## C12H9NO4S2 (P-1)
r2SCAN+rVV10 results
average Bader charge of C: -0.02 e
average Bader charge of H: 0.15 e
average Bader charge of O: -1.37 e
average Bader charge of N: -1.44 e
average Bader charge of S: 2.93 e

## Ca2GaTaO6 (P21/c)
r²SCAN results
average Bader charge of Ca: 1.61 e
average Bader charge of Ga: 2.03 e
average Bader charge of Ta: 2.98 e
average Bader charge of O: -1.37 e

## Br4 F2 Os1 Rb2 (C2/m)
r2SCAN+rVV10 results
average Bader charge of Rb: 0.86 e
average Bader charge of Os: 1.59 e
average Bader charge of Br: -0.50 e
average Bader charge of F: -0.66 e

## Au5 In1 Sb2 (P21/m)
r²SCAN results
average Bader charge of Au: -0.31 e
average Bader charge of In: 0.67 e
average Bader charge of Sb: 0.44 e

## Hg3 S1 Se2 Tl6 (C2/m)
r2SCAN+rVV10 results
average Bader charge of Hg: -0.08 e
average Bader charge of Tl: 0.48 e
average Bader charge of Se: -0.84 e
average Bader charge of S: -0.94 e

## Sr3In2Sn2 (C2/m)
r²SCAN results
average Bader charge of Sr: 1.36 e
average Bader charge of In: -0.75 e
average Bader charge of Sn: -1.29 e

## Mg2AlSbO6 (R3)
r²SCAN results
average Bader charge of Mg: 1.76 e
average Bader charge of Al: 2.60 e
average Bader charge of Sb: 3.05 e
average Bader charge of O: -1.53 e

## La2 Pd1 Pt3 Sb4 (P-4m2)
r²SCAN results
average Bader charge of La: 1.65 e
average Bader charge of Pd: -0.61 e
average Bader charge of Pt: -1.18 e
average Bader charge of Sb: 0.21 e

## Cs1 K1 S2 Si1 Te1 (C2/m)
r2SCAN+rVV10 results
average Bader charge of Cs: 0.80 e
average Bader charge of K: 0.82 e
average Bader charge of Si: 2.19 e
average Bader charge of Te: -0.95 e
average Bader charge of S: -1.43 e

## Ir3 Np2 P4 Tc1 (P-4m2)
r²SCAN results
average Bader charge of Np: 1.60 e
average Bader charge of Tc: 0.12 e
average Bader charge of Ir: -0.71 e
average Bader charge of P: -0.30 e

## Cs2 F6 V1 (Cmcm)
r2SCAN+U results
average Bader charge of Cs: 0.94 e
average Bader charge of V: 2.43 e
average Bader charge of F: -0.72 e

## Ba1 F1 Ge1 In1 (P4/nmm)
r2SCAN+rVV10 results
average Bader charge of Ba: 1.54 e
average Bader charge of In: 0.23 e
average Bader charge of Ge: -0.90 e
average Bader charge of F: -0.87 e

## Ac2 K3 O6 Sr1 (C2/m)
r²SCAN results
average Bader charge of K: 0.81 e
average Bader charge of Sr: 1.56 e
average Bader charge of Ac: 2.17 e
average Bader charge of O: -1.39 e

## C7H6N2O8 (C2)
r2SCAN+rVV10 results
average Bader charge of C: 0.46 e
average Bader charge of H: 0.49 e
average Bader charge of O: -0.86 e
average Bader charge of N: 0.35 e

## Pd1 Si2 Y3 Zn3 (P-62m)
r²SCAN results
average Bader charge of Y: 1.63 e
average Bader charge of Pd: -1.34 e
average Bader charge of Zn: -0.13 e
average Bader charge of Si: -1.58 e

## Au2 Os2 Th5 (Cmce)
r²SCAN results
average Bader charge of Th: 1.49 e
average Bader charge of Os: -2.10 e
average Bader charge of Au: -1.62 e